Simulation summary

LAK on r²SCAN geometries run on a-Ga-Zn-O (cation ratio Ga:Zn = 1:5), Zn atom (bonded to 4 O; 2.59 Å from the defect) at an O vacancy with one H 2.1 Å away (charge -1; as H on metal; the missing O was bonded to 1 Ga and 2 Zn; the metals nearest to the vacant site are Ga at 1.4 Å, Zn at 1.7 Å, Zn at 1.7 Å, Zn at 2.9 Å and Ga at 3.2 Å) (remark: such values missed their lab check; a learned potential made the glass; metals trap two of the electrons, and in HSE06 such forms are almost never as stable as charge +1) finished: ⁶⁷Zn NMR quadrupolar coupling parameter C_Q = -17.2 MHz
HSE06 on r²SCAN geometries run on a-Ga-Zn-O (cation ratio Ga:Zn = 1:1), Zn atom (bonded to 4 O at 1.89 to 2.05 Å) (the lower in coupling of 2 such), defect-free, quenched sample 3 (remark: such values missed their lab check; a learned potential made the glass) finished: ⁶⁷Zn NMR quadrupolar coupling parameter C_Q = -24.1 MHz
LAK on r²SCAN geometries run on a-InGaZnO (In:Ga:Zn = 1:3:6), Zn atom (neighbours O at 1.86, 1.92, 1.98 and 1.99 Å; nearest metal Zn at 2.98 Å; 2.44 Å from the defect) at interstitial H (charge +1; as a hydroxyl; nearest metals Zn at 2.4 Å, Zn at 2.4 Å, Zn at 2.5 Å, Ga at 2.6 Å and Zn at 2.6 Å) (remark: such values missed their lab check; a learned potential made the glass) finished: ⁶⁷Zn NMR quadrupolar coupling parameter C_Q = -20.1 MHz, asymmetry parameter η of the electric field gradient tensor = 0.49
LAK on r²SCAN geometries run on a-InGaZnO (In:Ga:Zn = 2:1:3), Zn atom (bonded to 4 O; 3.33 Å from the defect) at an O vacancy holding two H (charge 0; as two H on metals; the missing O was bonded to 4 In; nearest metals In at 2.2 Å, In at 2.3 Å, In at 2.4 Å, In at 2.8 Å and Zn at 3.0 Å) (remark: such values missed their lab check; a learned potential made the glass) finished: ⁶⁷Zn NMR quadrupolar coupling parameter C_Q = 19.5 MHz
DFT-r2SCAN run on amorphous In-Zn oxide (In:Zn = 1:2), Zn atom (bonded to 5 O at 1.94 to 2.32 Å), defect-free, quenched sample 5 (remark: such values missed their lab check; a learned potential made the glass) finished: ⁶⁷Zn NMR quadrupolar coupling parameter C_Q = 27.2 MHz, asymmetry parameter η of the electric field gradient tensor = 0.39
DFT-r2SCAN run on a-Ga-Zn-O (cation ratio Ga:Zn = 1:2), Zn atom (bonded to 4 O; 3.96 Å from the defect) at interstitial H (charge +1; as a hydroxyl; nearest metals Zn at 2.2 Å, Ga at 2.5 Å, Zn at 2.5 Å, Zn at 2.9 Å and Ga at 3.0 Å) (remark: such values missed their lab check; a learned potential made the glass; the sign means little, as η is near 1) finished: ⁶⁷Zn NMR quadrupolar coupling parameter C_Q = -11.2 MHz, asymmetry parameter η of the electric field gradient tensor = 0.97
HSE06 on r²SCAN geometries run on a-In-Zn-O (cation ratio In:Zn = 1:3), Zn atom (neighbours O at 1.93, 1.98, 2.02 and 2.04 Å; nearest metal Zn at 2.91 Å; 2.23 Å from the defect) at interstitial H (charge +1; as a hydroxyl; nearest metals Zn at 2.2 Å, Zn at 2.5 Å, In at 2.7 Å, In at 2.8 Å and Zn at 2.8 Å) (remark: such values missed their lab check; a learned potential made the glass) finished: ⁶⁷Zn NMR quadrupolar coupling parameter C_Q = 16.5 MHz, asymmetry parameter η of the electric field gradient tensor = 0.43
DFT-r2SCAN run on a-InGaZnO (In:Ga:Zn = 1:2:1), Zn atom (bonded to 4 O; 3.78 Å from the defect) at interstitial H (charge -1; as H on metal; nearest metals Ga at 1.6 Å, Ga at 1.8 Å, Ga at 2.8 Å, In at 3.0 Å and Ga at 3.2 Å) (remark: such values missed their lab check; a learned potential made the glass; usually not the lowest form at this charge) finished: ⁶⁷Zn NMR quadrupolar coupling parameter C_Q = 24.9 MHz, asymmetry parameter η of the electric field gradient tensor = 0.21
DFT-r2SCAN run on a-In-Zn-O (cation ratio In:Zn = 2:1), Zn atom (bonded to 4 O at 1.93 to 2.13 Å), defect-free, quenched sample 5 (remark: such values missed their lab check; a learned potential made the glass) finished: ⁶⁷Zn NMR quadrupolar coupling parameter C_Q = -20.6 MHz, asymmetry parameter η of the electric field gradient tensor = 0.37
DFT-r2SCAN run on a-In-Zn-O (cation ratio In:Zn = 1:5), Zn atom (bonded to 4 O; 3.87 Å from the defect) at an O vacancy (charge +2; the missing O was bonded to 1 In and 3 Zn; nearest metals Zn at 2.2 Å, In at 2.3 Å, Zn at 2.3 Å, Zn at 2.5 Å and Zn at 3.3 Å) (remark: such values missed their lab check; a learned potential made the glass) finished: ⁶⁷Zn NMR quadrupolar coupling parameter C_Q = 23.8 MHz, asymmetry parameter η of the electric field gradient tensor = 0.69
HSE06 on r²SCAN geometries run on amorphous In-Ga-Zn oxide (In:Ga:Zn = 2:1:2), Zn atom (bonded to 3 O; to 4 O without the defect; 1.76 Å from the defect) at an O vacancy (charge 0; the missing O was bonded to 3 In and 1 Zn; nearest metals In at 1.7 Å, Zn at 1.8 Å, In at 2.1 Å, In at 2.6 Å and Zn at 3.5 Å) (remark: such values missed their lab check; a learned potential made the glass; the sign means little, as η is near 1) finished: ⁶⁷Zn NMR quadrupolar coupling parameter C_Q = -14.2 MHz
LAK on r²SCAN geometries run on amorphous InGaZnO₄, Zn atom (bonded to 4 O; 3.81 Å from the defect) at an O vacancy holding one H (charge -1; as H on metal; the missing O was bonded to 2 In and 2 Zn; nearest metals Zn at 1.8 Å, Zn at 2.0 Å, In at 2.1 Å, In at 2.6 Å and Zn at 3.8 Å) (remark: such values missed their lab check; a learned potential made the glass; it may ionize in a larger cell; metals trap two of the electrons, and in HSE06 such forms are almost never as stable as charge +1) finished: ⁶⁷Zn NMR quadrupolar coupling parameter C_Q = 31.8 MHz
LAK on r²SCAN geometries run on a-InGaZnO (In:Ga:Zn = 1:1:4), Zn atom (bonded to 4 O; 3.97 Å from the defect) at an O vacancy with one H 3.8 Å away (charge -1; as H on metal; the missing O was bonded to 1 In, 1 Ga and 2 Zn; the metals nearest to the vacant site are Zn at 1.6 Å, In at 1.6 Å, Zn at 2.1 Å, Zn at 2.4 Å and Ga at 2.9 Å) (remark: such values missed their lab check; a learned potential made the glass; it may ionize in a larger cell; metals trap two of the electrons, and in HSE06 such forms are almost never as stable as charge +1; the sign means little, as η is near 1) finished: ⁶⁷Zn NMR quadrupolar coupling parameter C_Q = 30.9 MHz
HSE06 on r²SCAN geometries run on a-InGaZnO (In:Ga:Zn = 10:1:1), Zn atom (bonded to 4 O; 3.25 Å from the defect) at interstitial H (charge +1; as a hydroxyl; nearest metals Ga at 2.4 Å, In at 2.6 Å, In at 2.8 Å, In at 2.9 Å and Zn at 3.2 Å) (remark: such values missed their lab check; a learned potential made the glass; includes a lasting rearrangement of the glass) finished: ⁶⁷Zn NMR quadrupolar coupling parameter C_Q = 17.8 MHz
DFT-r2SCAN run on amorphous In-Ga-Zn oxide (In:Ga:Zn = 5:1:6), Zn atom (bonded to 4 O at 1.93 to 2.02 Å), defect-free, quenched sample 7 (remark: such values missed their lab check; a learned potential made the glass) finished: ⁶⁷Zn NMR quadrupolar coupling parameter C_Q = 25.4 MHz, asymmetry parameter η of the electric field gradient tensor = 0.56
HSE06 on r²SCAN geometries run on a-In-Zn-O (cation ratio In:Zn = 1:1), Zn atom (bonded to 4 O; to 5 O without the defect; 3.10 Å from the defect) at interstitial H (charge -1; as a hydroxyl; nearest metals Zn at 2.3 Å, In at 2.5 Å, Zn at 2.5 Å, Zn at 2.7 Å and In at 3.0 Å) (remark: such values missed their lab check; a learned potential made the glass; it may ionize in a larger cell; metals trap two of the electrons, and in HSE06 such forms are almost never as stable as charge +1; includes a lasting rearrangement of the glass) finished: ⁶⁷Zn NMR quadrupolar coupling parameter C_Q = 28.9 MHz